Computed values

r2SCAN predicts that a (10-11)-oriented surface of Al8ScCa3 [#160] (Ca termination above 3 Al, Ca, Al and Sc) has a vacuum work function of 3.20 eV.